Simulation summary

## reaction Rh(CH2CHCHCH2)Cp(g) + 5/6 chd(g) → Rh(s) + 3/2 C6H6(g) + CpH(g) + 4/3 H2(g), chd: 1,3-cyclohexadiene
r²SCAN+rVV10//rev-vdW-DF2 results
remark: this method missed its lab check, putting depositions too far uphill
ΔE_el for the reaction: -0.62 eV
reaction Gibbs energy at 200 °C with all gaseous species at partial pressures of 1 bar: -2.09 eV
reaction Gibbs energy at 300 °C with all gaseous species at partial pressures of 1 bar: -2.34 eV
reaction Gibbs energy at 400 °C with all gaseous species at partial pressures of 1 bar: -2.59 eV

## a-InGaZnO₄ (cooling rate 270 K/ps), In atom (with a share of the trapped electrons; neighbours O at 2.12, 2.23, 2.38 and 2.51 Å; nearest metal Zn at 2.80 Å; 2.46 Å from the defect) at interstitial H (charge -1; as a hydroxyl; nearest metals Ga at 2.4 Å, In at 2.5 Å, Zn at 2.6 Å, In at 2.7 Å and Zn at 2.7 Å)
r2SCAN results
remark: not checked against measurements; a learned potential made the glass; it may ionize in a larger cell; metals trap two of the electrons, and in HSE06 such forms are almost never as stable as charge +1; includes a lasting rearrangement of the glass; without the cell's charged background, about 0.2 eV higher per unit of positive charge; with the core hole its sign may differ
ΔE_B(In 1s, initial state) with respect to the pristine-film In average: 0.06 eV
initial-state ΔBE(In 1s) vs. the same atom without the defect: 0.09 eV

## [11̄0] symmetric tilt boundary Σ11(113) in BCC molybdenum
RPBE results
remark: not checked against measurements
work of separation: 3.97 J/m2

## La₃Ga₄Cl (I4/mcm, no. 140), geometry optimized at the r²SCAN level
LAK + Boltzmann transport with a constant mean free path results
remark: the same calculation in r2SCAN missed its lab check; the mean Hall coefficient's sign depends on the scattering that is assumed
295 K ordinary Hall coeff. (low field, B along a, − for electrons, + for holes): -7.90 ×10⁻¹⁰ m³/C
low-field ordinary Hall coefficient R_H at 295 K for B ∥ c: 5.81 ×10⁻¹⁰ m³/C
directional mean of the ordinary Hall coefficient for ω_cτ ≪ 1 at 295 K (R_H < 0 for electrons): -3.33 ×10⁻¹⁰ m³/C